the transition state of the gas-phase ligand exchange Mo((CH3)3CN)2(N(CH3)2)2 + SiH2Cl2 → Mo((CH3)3CN)2(N(CH3)2)Cl + SiH2ClN(CH3)2, singlet path / ωB97X-D3(BJ) / r_Si–N (forming bond): 1.91 Å / Mayer bond order of the developing silicon–nitrogen bond: 0.76
second transition state in the aqueous cleavage of the Si-N bond of Si(CH3)2(NH2)-NHSiH3 (a cluster model of SiCN) by HF with HCl, 3 further explicit waters, etchant at 1 mol/L, its parts already together, associative path; at this point: H transfer / B3LYP-D4/C-PCM / Si(central)–N(leaving) bond length: 1.818 Å / abs(ν_imag): 844 cm-1
first intermediate in the dissolution of SiCN in water, hydrolysing the Si-N bond of the cluster model SiF3-N(CH3)2, 3 further explicit waters, in pure water, associative path; at this point: adduct / B3LYP-D4/C-PCM / Si(central)–N(leaving) bond length: 1.737 Å / internuclear separation R(Si–O) of the new bond: 1.757 Å / angle subtended at the central atom by the added group and the leaving group: 119 deg
second transition-state structure of Si-N bond rupture in aqueous Si(NH2)(OH)2-NH2 (Si₃N₄ cluster) by HF2⁻ plus NH4⁺, 3 further explicit waters, etchant at 1 mol/L, its parts already together, associative path; at this point: Si-N breaks / B3LYP-D4/C-PCM / Si(central)–N(leaving) bond length: 2.887 Å / abs(ν_imag): 96 cm-1
the gas-phase ligand exchange SiH3N(CH3)2 + SiH(CH3)3 → SiH4 + Si(CH3)3(N(CH3)2) / ωB97X-D3(BJ) / length of the reacting Si–N bond in the first reactant: 1.72 Å / MBO(Si–N) for the reacting bond in the first reactant: 1.11 / net charge on the Si atom in reactant 1 by Hirshfeld partitioning: 0.34 e / separation between the Si and H atoms of the second reactant's reacting bond: 1.49 Å / Mayer bond index for the Si-H bond that reacts in the second reactant: 0.94 / charge on the silicon centre in the second reactant by Hirshfeld partitioning: 0.36 e
third transition state for F⁻ attack on the Si-N bond of SiF3-NHSiH3, a cluster model of Si3N4, in aqueous solution, 6 further explicit waters, etchant at 1 mol/L, associative path; at this point: H transfer / B3LYP-D4/C-PCM / Si(central)–N(leaving) bond length: 1.888 Å / abs(ν_imag): 1034 cm-1
third transition state in the aqueous cleavage of the Si-N bond of Si(NH2)(OH)2-NH2 (a cluster model of silicon nitride) by F⁻ with NH4⁺, 3 further explicit waters, etchant at 1 mol/L, its parts already together, associative path; at this point: Si-N breaks / B3LYP-D4/C-PCM / Si(central)–N(leaving) bond length: 2.591 Å / abs(ν_imag): 72 cm-1
TS2 (Si–N hydrolysis assisted by H3PO4, SiCN model cluster SiF3-N(CH3)SiH3, aqueous phase), 3 further explicit waters, etchant at 1 mol/L, associative path; at this point: 2 H transfers / B3LYP-D4/C-PCM / Si(central)–N(leaving) bond length: 1.789 Å / abs(ν_imag): 935 cm-1
fourth transition state in the aqueous cleavage of the Si-N bond of Si(NH2)2(OH)-NHSiH3 (a cluster model of silicon nitride) by water, 1 further explicit water, in pure water, associative path; at this point: Si-N breaks / B3LYP-D4/C-PCM / Si(central)–N(leaving) bond length: 2.428 Å / abs(ν_imag): 153 cm-1
second transition state in the aqueous cleavage of the Si-N bond of Si(OSiH3)3-NHSiH3 (a cluster model of silicon oxynitride) by F⁻ with NH4⁺, 3 further explicit waters, etchant at 1 mol/L, its parts already together, associative path; at this point: H transfer / B3LYP-D4/C-PCM / Si(central)–N(leaving) bond length: 1.859 Å / abs(ν_imag): 1084 cm-1
intermediate 3 for the HF2⁻-mediated scission of the Si–N bond in SiF3–NHCH3 (model cluster for SiCN) in water, 3 further explicit waters, etchant at 1 mol/L, associative path; at this point: adduct / B3LYP-D4/C-PCM / Si(central)–N(leaving) bond length: 1.963 Å
second transition state in the aqueous cleavage of the Si-N bond of Si(NH2)3-NH2 (a cluster model of silicon nitride) by water, 1 further explicit water, in pure water, associative path; at this point: Si-N breaks / B3LYP-D4/C-PCM / Si(central)–N(leaving) bond length: 2.627 Å / abs(ν_imag): 99 cm-1